First-principles data

Task: estimate the DFT-r2SCAN result for VMn4Co10Ge5 (R-3m).
Answer: average Bader volume per V atom 9.2 Å³, average Bader volume per Mn atom 10.0 Å³, average Bader volume per Co atom 11.5 Å³ and average Bader volume per Ge atom 13.4 Å³

Q: What does DFT-r2SCAN give for tetragonal strontium palladium copper arsenide SrPdCuAs$_2$ (#129)?
A: The average Bader volume per Sr atom is 18.2 Å³, the average Bader volume per Pd atom is 19.8 Å³, the average Bader volume per Cu atom is 15.1 Å³ and the average Bader volume per As atom is 22.1 Å³.

Task: estimate the DFT-r2SCAN result for monoclinic Sc$_6$P$_2$Te$_3$Se (#12).
Answer: average Bader volume per Sc atom 11.7 Å³, average Bader volume per P atom 29.0 Å³, average Bader volume per Te atom 36.4 Å³ and average Bader volume per Se atom 29.8 Å³

Q: What does r²SCAN+U give for triclinic Li$_3$Co(BO$_3$)$_2$ (#2)?
A: The average Bader volume per Li atom is 3.0 Å³, the average Bader volume per Co atom is 9.6 Å³, the average Bader volume per B atom is 1.5 Å³ and the average Bader volume per O atom is 15.8 Å³.

Q: What does r²SCAN+rVV10 give for orthorhombic potassium lithium silver chloride KLiAg$_2$Cl$_4$ (#23)?
A: The average Bader volume per K atom is 20.0 Å³, the average Bader volume per Li atom is 3.5 Å³, the average Bader volume per Ag atom is 21.4 Å³ and the average Bader volume per Cl atom is 29.7 Å³.

Q: What does DFT-r2SCAN give for tetragonal Au$_6$Zn intermetallic (#123)?
A: The average Bader volume per Au atom is 19.6 Å³ and the average Bader volume per Zn atom is 11.3 Å³.

Q: What does DFT-r2SCAN give for Y8AuGe5 (I-4)?
A: The average Bader volume per Y atom is 17.1 Å³, the average Bader volume per Au atom is 36.1 Å³ and the average Bader volume per Ge atom is 34.8 Å³.

Q: What does DFT-r2SCAN give for tetragonal CoRu$_4$Ga$_5$ intermetallic (#123)?
A: The average Bader volume per Co atom is 12.3 Å³, the average Bader volume per Ru atom is 16.1 Å³ and the average Bader volume per Ga atom is 11.0 Å³.

Task: estimate the DFT-r2SCAN result for AuRhTeO6 (P-31c, no. 163).
Answer: average Bader volume per Au atom 16.4 Å³, average Bader volume per Rh atom 11.2 Å³, average Bader volume per Te atom 9.0 Å³ and average Bader volume per O atom 11.8 Å³

Task: estimate the DFT-r2SCAN result for Mg2Pt6B (P4/mmm).
Answer: average Bader volume per Mg atom 5.3 Å³, average Bader volume per Pt atom 19.6 Å³ and average Bader volume per B atom 4.9 Å³

Task: estimate the DFT-r2SCAN result for tetragonal YScPtAg intermetallic (#99).
Answer: average Bader volume per Y atom 15.7 Å³, average Bader volume per Sc atom 11.1 Å³, average Bader volume per Pt atom 28.3 Å³ and average Bader volume per Ag atom 27.3 Å³

Q: What does DFT-r2SCAN give for Ti4CoN2 (Cmcm)?
A: The average Bader volume per Ti atom is 9.8 Å³, the average Bader volume per Co atom is 19.7 Å³ and the average Bader volume per N atom is 11.6 Å³.